Relaxed structures from a DFT study of the reaction O-H* + (O)2SiCl2* → (O)3SiCl* + HCl (later ligand exchange; following O-H* + SiCl4 → O-SiCl3* + HCl and then O-H* + O-SiCl3* → (O)2SiCl2* + HCl; the grafted Si is bonded to two O of the surface) on hydroxylated α-Al2O3(0001), with 15.3 bridging OH per nm²

They can include metastable forms, forms that only their symmetry keeps from distorting, and reference structures, such as a clean host or a free molecule. Many lattices were held, and may come from another functional. Learned potentials proposed many of the starting structures, and made any amorphous part.

A slab (49 Al, 1 Cl, 18 H, 84 O and 1 Si atoms), relaxed in r2SCAN+rVV10 with the first 35 atoms held:
153
Lattice="12.5758 0 0 -6.2879 10.891 0 0 0 22.5" pbc="T T F"
Al 0.001 0 6
Al 8.085 1.556 6
Al 3.594 3.112 6
Al -0.897 4.668 6
Al 7.187 6.224 6
Al 2.696 7.78 6
Al -1.796 9.335 6
O 11.002 0.59 6.137
O 1.299 1.069 6.137
O 3.871 1.453 6.137
O 6.511 2.146 6.137
O 9.383 2.625 6.137
O -0.621 3.009 6.137
O 2.019 3.702 6.137
O 4.892 4.181 6.137
O 7.464 4.565 6.137
O -2.472 5.258 6.137
O 0.401 5.737 6.137
O 2.972 6.121 6.137
O 5.612 6.814 6.137
O -4.091 7.293 6.137
O -1.519 7.677 6.137
O 1.121 8.369 6.137
O 3.994 8.848 6.137
O 6.565 9.233 6.137
O -3.37 9.925 6.137
O -0.498 10.404 6.137
O 2.074 10.788 6.137
Al 5.39 1.038 7.002
Al 0.899 2.594 7.002
Al 8.984 4.149 7.002
Al 4.492 5.705 7.002
Al 0.001 7.261 7.002
Al -4.49 8.817 7.002
Al 3.594 10.373 7.002
Al 2.694 0.517 7.279
Al 10.775 2.072 7.28
Al 6.293 3.628 7.278
Al 1.797 5.187 7.269
Al -2.695 6.744 7.28
Al 5.394 8.299 7.278
Al 0.898 9.858 7.278
O 4.276 0.069 8.279
O 6.785 0.56 8.275
O 9.595 0.931 8.279
O -0.222 1.619 8.285
O 2.292 2.109 8.27
O 5.108 2.49 8.274
O 7.868 3.179 8.277
O 10.381 3.662 8.281
O 0.604 4.042 8.283
O 3.376 4.732 8.279
O 5.896 5.228 8.278
O 8.706 5.597 8.278
O -1.111 6.289 8.281
O 1.405 6.779 8.287
O 4.216 7.16 8.263
O 6.976 7.848 8.276
O -3.091 8.341 8.273
O -0.281 8.71 8.278
O 2.475 9.407 8.278
O 4.987 9.894 8.28
O -4.777 10.269 8.277
Al 3.602 3.093 9.142
Al 2.714 7.805 9.145
Al 8.079 1.557 9.156
Al -0.922 4.66 9.162
Al 7.207 6.231 9.162
Al -1.802 9.339 9.155
Al 6.285 10.877 9.16
Al 5.39 1.033 9.619
Al 0.866 2.562 9.59
Al 8.973 4.149 9.622
Al 4.548 5.707 9.58
Al -0.018 7.283 9.595
Al -4.492 8.819 9.614
Al 3.585 10.382 9.622
O 2.187 3.571 10.413
O 0.213 5.615 10.446
O 3.028 6.374 10.405
O 5.807 6.725 10.443
O 8.345 0.115 10.461
O 11.181 0.485 10.477
O 1.097 0.964 10.469
O 3.869 1.68 10.463
O 6.68 2.042 10.466
O 9.186 2.513 10.458
O -0.605 3.23 10.513
O 4.67 4.086 10.473
O 7.456 4.792 10.461
O -2.273 5.135 10.467
O 8.304 7.185 10.458
O -1.525 7.899 10.456
O 1.31 8.226 10.48
O 3.797 8.747 10.47
O 6.564 9.465 10.463
O -3.19 9.817 10.462
O -0.68 10.286 10.457
Al 1.861 5.214 11.002
Al 2.688 0.515 11.41
Al 10.739 2.067 11.406
Al 6.278 3.653 11.43
Al -2.695 6.733 11.392
Al 5.391 8.307 11.382
Al 0.9 9.839 11.396
Al 12.55 0.028 11.736
Al 8.026 1.58 11.725
Al 3.59 3.107 11.737
Al 7.164 6.239 11.739
Al -1.821 9.359 11.722
Al -0.887 4.672 11.781
Al 2.66 7.755 11.761
O 6.916 0.424 12.596
O 9.557 1.089 12.56
O 2.46 1.988 12.597
H 1.619 2.456 12.593
O 5.107 2.687 12.592
O 7.643 3.101 12.611
O 10.503 3.562 12.598
O 3.033 4.596 12.613
O 6.029 5.126 12.596
H 5.138 5.509 12.642
O 8.707 5.763 12.553
O -1.317 6.223 12.603
O 1.567 6.528 12.598
H -0.6 6.88 12.638
O 4.229 7.3 12.554
O 6.76 7.777 12.609
O -2.955 8.224 12.586
O -0.28 8.851 12.563
O 2.253 9.277 12.642
O 5.128 9.774 12.601
O -4.785 10.462 12.593
O -2.233 10.874 12.606
H 4.777 0.627 12.702
O -0.521 1.505 12.675
H 8.374 3.737 12.67
H 7.514 8.391 12.652
H 3.016 9.882 12.675
O 0.536 4.216 12.889
H 0.021 2.251 12.952
Si 1.747 5.145 13.43
H 5.519 9.495 13.434
H 7.273 0.184 13.455
H 9.752 1.297 13.474
H 5.28 3.028 13.473
H -1.822 3.363 13.503
H 8.827 5.955 13.484
H 4.366 7.535 13.474
H -2.627 7.968 13.451
H -0.114 9.106 13.472
H -4.564 10.83 13.453
Cl 1.941 5.296 15.435

A slab (49 Al, 1 Cl, 18 H, 84 O and 1 Si atoms), relaxed in r2SCAN+rVV10 with the first 35 atoms held:
153
Lattice="12.5758 0 0 -6.2879 10.891 0 0 0 22.5" pbc="T T F"
Al 0.001 0 6
Al 8.085 1.556 6
Al 3.594 3.112 6
Al -0.897 4.668 6
Al 7.187 6.224 6
Al 2.696 7.78 6
Al -1.796 9.335 6
O 11.002 0.59 6.137
O 1.299 1.069 6.137
O 3.871 1.453 6.137
O 6.511 2.146 6.137
O 9.383 2.625 6.137
O -0.621 3.009 6.137
O 2.019 3.702 6.137
O 4.892 4.181 6.137
O 7.464 4.565 6.137
O -2.472 5.258 6.137
O 0.401 5.737 6.137
O 2.972 6.121 6.137
O 5.612 6.814 6.137
O -4.091 7.293 6.137
O -1.519 7.677 6.137
O 1.121 8.369 6.137
O 3.994 8.848 6.137
O 6.565 9.233 6.137
O -3.37 9.925 6.137
O -0.498 10.404 6.137
O 2.074 10.788 6.137
Al 5.39 1.038 7.002
Al 0.899 2.594 7.002
Al 8.984 4.149 7.002
Al 4.492 5.705 7.002
Al 0.001 7.261 7.002
Al -4.49 8.817 7.002
Al 3.594 10.373 7.002
Al 2.694 0.519 7.282
Al 10.78 2.075 7.28
Al 6.291 3.63 7.279
Al 1.796 5.185 7.276
Al -2.695 6.742 7.279
Al 5.393 8.298 7.278
Al 0.897 9.857 7.277
O 4.272 0.074 8.281
O 6.788 0.56 8.273
O 9.601 0.929 8.274
O -0.214 1.622 8.278
O 2.296 2.119 8.285
O 5.106 2.489 8.281
O 7.874 3.177 8.275
O 10.386 3.672 8.276
O 0.618 4.047 8.285
O 3.377 4.731 8.279
O 5.889 5.224 8.276
O 8.705 5.6 8.277
O -1.115 6.294 8.278
O 1.393 6.783 8.268
O 4.209 7.153 8.27
O 6.972 7.839 8.279
O -3.097 8.339 8.278
O -0.288 8.716 8.275
O 2.482 9.399 8.279
O 4.991 9.89 8.279
O -4.778 10.265 8.28
Al 8.089 1.556 9.148
Al 7.192 6.215 9.149
Al 2.692 7.768 9.124
Al 0.001 -0.001 9.157
Al 3.599 3.11 9.159
Al -0.901 4.67 9.157
Al -1.805 9.343 9.153
Al 5.385 1.048 9.613
Al 0.897 2.588 9.61
Al 8.996 4.145 9.613
Al 4.491 5.699 9.596
Al -0.02 7.283 9.598
Al -4.492 8.812 9.614
Al 3.596 10.374 9.604
O 8.365 0.123 10.45
O 7.475 4.782 10.449
O 2.958 6.344 10.43
O 1.3 8.273 10.448
O 11.194 0.46 10.462
O 1.104 0.961 10.468
O 3.863 1.693 10.48
O 6.702 2.036 10.457
O 9.218 2.512 10.458
O -0.611 3.228 10.466
O 2.211 3.605 10.484
O 4.706 4.08 10.469
O -2.274 5.142 10.47
O 0.202 5.66 10.454
O 5.788 6.693 10.463
O 8.293 7.184 10.478
O -1.527 7.915 10.458
O 3.814 8.722 10.464
O 6.554 9.421 10.463
O -3.189 9.82 10.464
O -0.686 10.306 10.454
Al 1.754 5.211 11.307
Al 2.679 0.521 11.405
Al 10.806 2.056 11.394
Al 6.311 3.62 11.407
Al -2.676 6.752 11.402
Al 5.389 8.256 11.385
Al 0.89 9.882 11.381
Al 8.084 1.581 11.712
Al 3.599 3.152 11.737
Al -0.903 4.678 11.744
Al 7.212 6.208 11.713
Al 2.659 7.88 11.664
Al -1.806 9.379 11.722
Al 6.27 10.832 11.732
H 5.207 5.417 12.521
O -0.262 8.877 12.549
O 4.074 0.022 12.602
O 6.928 0.464 12.577
H 4.822 0.644 12.642
O 9.615 1.089 12.564
O -0.438 1.455 12.643
O 2.384 2.067 12.611
O 5.115 2.677 12.593
O 7.679 3.087 12.604
O -1.995 3.528 12.624
O 0.669 4.351 12.585
O 6.105 5.083 12.605
O 8.743 5.757 12.553
O -1.313 6.217 12.613
O 6.73 7.71 12.629
O -2.949 8.261 12.592
O 2.264 9.36 12.595
O 5.097 9.706 12.557
H 3.006 9.99 12.634
O -4.759 10.496 12.602
H 0.415 1.901 12.729
H 8.4 3.732 12.676
O 3.262 4.689 12.665
O 1.743 6.653 12.679
H -0.57 6.837 12.691
O 4.132 7.248 12.707
H -4.512 9.565 12.727
H 1.07 3.502 12.801
H 7.256 0.208 13.443
Si 3.136 6.132 13.358
H 6.28 7.467 13.444
H 9.762 1.372 13.468
H 2.672 1.694 13.453
H 5.328 3.042 13.456
H -1.604 3.277 13.466
H 8.895 5.918 13.484
H -2.648 8.014 13.47
H -0.067 9.078 13.466
H 5.271 9.513 13.48
Cl 3.261 6.063 15.378

A slab (49 Al, 1 Cl, 18 H, 84 O and 1 Si atoms), relaxed in r2SCAN+rVV10 with the first 35 atoms held:
153
Lattice="12.5758 0 0 -6.2879 10.891 0 0 0 22.5" pbc="T T F"
Al 0.001 0 6
Al 8.085 1.556 6
Al 3.594 3.112 6
Al -0.897 4.668 6
Al 7.187 6.224 6
Al 2.696 7.78 6
Al -1.796 9.335 6
O 11.002 0.59 6.137
O 1.299 1.069 6.137
O 3.871 1.453 6.137
O 6.511 2.146 6.137
O 9.383 2.625 6.137
O -0.621 3.009 6.137
O 2.019 3.702 6.137
O 4.892 4.181 6.137
O 7.464 4.565 6.137
O -2.472 5.258 6.137
O 0.401 5.737 6.137
O 2.972 6.121 6.137
O 5.612 6.814 6.137
O -4.091 7.293 6.137
O -1.519 7.677 6.137
O 1.121 8.369 6.137
O 3.994 8.848 6.137
O 6.565 9.233 6.137
O -3.37 9.925 6.137
O -0.498 10.404 6.137
O 2.074 10.788 6.137
Al 5.39 1.038 7.002
Al 0.899 2.594 7.002
Al 8.984 4.149 7.002
Al 4.492 5.705 7.002
Al 0.001 7.261 7.002
Al -4.49 8.817 7.002
Al 3.594 10.373 7.002
Al 2.695 0.517 7.278
Al 10.775 2.074 7.28
Al 6.293 3.629 7.279
Al 1.796 5.187 7.27
Al -2.695 6.743 7.28
Al 5.393 8.299 7.278
Al 0.899 9.858 7.279
O 4.276 0.07 8.281
O 6.786 0.56 8.278
O 9.596 0.932 8.279
O -0.219 1.62 8.283
O 2.294 2.11 8.271
O 5.109 2.489 8.277
O 7.868 3.178 8.279
O 10.381 3.664 8.279
O 0.609 4.044 8.283
O 3.374 4.731 8.28
O 5.892 5.225 8.278
O 8.704 5.597 8.278
O -1.113 6.291 8.279
O 1.403 6.783 8.284
O 4.213 7.158 8.266
O 6.975 7.845 8.274
O -3.091 8.34 8.273
O -0.282 8.714 8.279
O 2.475 9.407 8.279
O 4.987 9.893 8.277
O -4.775 10.267 8.274
Al 3.602 3.095 9.142
Al 2.709 7.802 9.15
Al 8.083 1.558 9.158
Al -0.92 4.662 9.161
Al 7.201 6.226 9.161
Al -1.802 9.339 9.154
Al 6.286 10.877 9.154
Al 5.392 1.036 9.619
Al 0.869 2.562 9.593
Al 8.974 4.148 9.624
Al 4.535 5.706 9.584
Al -0.017 7.287 9.595
Al -4.493 8.814 9.609
Al 3.589 10.382 9.619
O 2.188 3.565 10.427
O 0.206 5.632 10.441
O 3.009 6.364 10.415
O 5.803 6.719 10.442
O 8.354 0.121 10.465
O 11.185 0.485 10.469
O 1.11 0.955 10.459
O 3.866 1.68 10.468
O 6.682 2.041 10.472
O 9.198 2.517 10.465
O -0.601 3.241 10.495
O 4.665 4.083 10.473
O 7.452 4.788 10.462
O -2.276 5.136 10.469
O 8.3 7.183 10.458
O -1.526 7.903 10.455
O 1.31 8.234 10.48
O 3.799 8.744 10.467
O 6.561 9.46 10.453
O -3.185 9.813 10.46
O -0.682 10.291 10.465
Al 1.831 5.204 11.033
Al 2.692 0.506 11.386
Al 10.776 2.08 11.411
Al 6.269 3.644 11.427
Al -2.701 6.735 11.388
Al 5.393 8.303 11.377
Al 0.906 9.846 11.397
Al 12.548 0.02 11.724
Al 8.053 1.586 11.727
Al 3.554 3.125 11.734
Al 7.159 6.231 11.738
Al -1.817 9.351 11.724
Al -0.894 4.687 11.779
Al 2.665 7.762 11.765
O 8.705 5.758 12.549
O 4.239 7.306 12.549
O 6.927 0.436 12.595
O 9.593 1.104 12.571
O -0.43 1.532 12.635
O 2.418 1.983 12.592
O 5.075 2.7 12.614
O 7.637 3.098 12.614
O -2.039 3.556 12.624
O 3.048 4.614 12.633
O 6.022 5.118 12.598
H 5.13 5.5 12.637
O -1.329 6.24 12.598
O 1.59 6.576 12.642
H -0.602 6.885 12.633
O 6.762 7.772 12.606
O -2.958 8.228 12.593
H 7.523 8.379 12.631
O -0.274 8.859 12.564
O 2.263 9.293 12.638
O 5.131 9.775 12.598
O -4.773 10.425 12.555
O -2.224 10.874 12.623
H 4.816 0.601 12.669
H 0.327 2.139 12.704
H 8.36 3.744 12.687
H 3.025 9.9 12.672
O 0.555 4.299 12.818
H 2.801 1.713 13.432
Si 1.753 5.171 13.435
H -2.61 7.941 13.442
H 5.512 9.488 13.433
H 7.275 0.192 13.457
H 9.752 1.363 13.48
H 5.274 3.116 13.458
H -1.644 3.296 13.462
H 8.84 5.93 13.481
H 4.379 7.529 13.471
H -0.095 9.086 13.478
H -4.596 10.651 13.469
Cl 1.928 5.255 15.448

A slab (49 Al, 1 Cl, 18 H, 84 O and 1 Si atoms), relaxed in r2SCAN+rVV10 with the first 35 atoms held:
153
Lattice="12.5758 0 0 -6.2879 10.891 0 0 0 22.5" pbc="T T F"
Al 0.001 0 6
Al 8.085 1.556 6
Al 3.594 3.112 6
Al -0.897 4.668 6
Al 7.187 6.224 6
Al 2.696 7.78 6
Al -1.796 9.335 6
O 11.002 0.59 6.137
O 1.299 1.069 6.137
O 3.871 1.453 6.137
O 6.511 2.146 6.137
O 9.383 2.625 6.137
O -0.621 3.009 6.137
O 2.019 3.702 6.137
O 4.892 4.181 6.137
O 7.464 4.565 6.137
O -2.472 5.258 6.137
O 0.401 5.737 6.137
O 2.972 6.121 6.137
O 5.612 6.814 6.137
O -4.091 7.293 6.137
O -1.519 7.677 6.137
O 1.121 8.369 6.137
O 3.994 8.848 6.137
O 6.565 9.233 6.137
O -3.37 9.925 6.137
O -0.498 10.404 6.137
O 2.074 10.788 6.137
Al 5.39 1.038 7.002
Al 0.899 2.594 7.002
Al 8.984 4.149 7.002
Al 4.492 5.705 7.002
Al 0.001 7.261 7.002
Al -4.49 8.817 7.002
Al 3.594 10.373 7.002
Al 2.695 0.517 7.279
Al 10.776 2.073 7.279
Al 6.293 3.629 7.28
Al 1.798 5.187 7.27
Al -2.697 6.743 7.278
Al 5.393 8.298 7.279
Al 0.9 9.859 7.278
O 4.276 0.072 8.281
O 6.788 0.559 8.278
O 9.598 0.93 8.278
O -0.217 1.62 8.281
O 2.295 2.114 8.277
O 5.111 2.489 8.28
O 7.87 3.175 8.279
O 10.38 3.665 8.275
O 0.611 4.046 8.283
O 3.376 4.728 8.282
O 5.891 5.223 8.279
O 8.702 5.596 8.278
O -1.119 6.294 8.27
O 1.402 6.784 8.281
O 4.211 7.155 8.269
O 6.975 7.844 8.275
O -3.092 8.341 8.273
O -0.283 8.715 8.279
O 2.476 9.404 8.279
O 4.989 9.892 8.277
O -4.774 10.267 8.274
Al -0.923 4.666 9.148
Al 8.087 1.554 9.158
Al 3.606 3.097 9.153
Al 7.198 6.224 9.162
Al 2.707 7.796 9.15
Al -1.804 9.343 9.154
Al 6.289 10.878 9.153
Al 5.395 1.037 9.621
Al 0.878 2.566 9.594
Al 8.972 4.145 9.622
Al 4.529 5.701 9.591
Al -0.022 7.298 9.586
Al -4.491 8.812 9.609
Al 3.593 10.376 9.619
O 2.198 3.576 10.446
O 0.18 5.648 10.414
O 2.997 6.343 10.425
O 5.804 6.714 10.444
O 8.362 0.116 10.465
O 11.19 0.481 10.468
O 1.114 0.957 10.459
O 3.869 1.682 10.47
O 6.693 2.036 10.47
O 9.205 2.515 10.465
O -0.604 3.242 10.48
O 4.67 4.083 10.486
O 7.454 4.784 10.461
O -2.282 5.135 10.468
O 8.302 7.182 10.459
O -1.527 7.904 10.455
O 1.312 8.228 10.48
O 3.803 8.734 10.465
O 6.564 9.458 10.452
O -3.183 9.814 10.46
O -0.678 10.291 10.466
Al 1.774 5.206 11.039
Al 2.698 0.509 11.386
Al 10.786 2.078 11.407
Al 6.279 3.636 11.428
Al -2.7 6.735 11.388
Al 5.402 8.299 11.378
Al 0.915 9.84 11.397
Al 12.554 0.016 11.723
Al 8.064 1.58 11.727
Al 7.162 6.224 11.74
Al -1.812 9.352 11.724
Al 3.567 3.135 11.757
Al -0.898 4.689 11.754
Al 2.681 7.753 11.761
O 8.713 5.754 12.548
O 4.254 7.304 12.547
O 6.945 0.427 12.599
O 9.608 1.107 12.571
O -0.413 1.535 12.63
O 2.422 1.98 12.593
O 5.099 2.669 12.603
O 7.651 3.09 12.615
O -2.006 3.556 12.633
O 6.038 5.106 12.603
O -1.317 6.231 12.6
O 1.63 6.557 12.642
H -0.598 6.885 12.631
O 6.77 7.768 12.607
O -2.95 8.224 12.594
H 7.533 8.373 12.631
O -0.268 8.852 12.562
O 2.273 9.282 12.635
O 5.136 9.774 12.598
O -4.767 10.422 12.553
O -2.218 10.873 12.623
H 4.816 0.607 12.667
H 0.356 2.129 12.681
H 8.368 3.741 12.69
O 0.638 4.31 12.668
H 5.139 5.468 12.66
H 3.036 9.887 12.672
O 3.136 4.574 12.772
H 2.796 1.711 13.437
Si 1.788 5.15 13.435
H -2.605 7.941 13.445
H 5.513 9.486 13.434
H 7.301 0.177 13.456
H 9.76 1.371 13.48
H 5.309 3.063 13.456
H -1.597 3.283 13.46
H 8.844 5.923 13.481
H 4.391 7.517 13.471
H -0.094 9.091 13.473
H -4.59 10.645 13.468
Cl 1.7 5.199 15.455
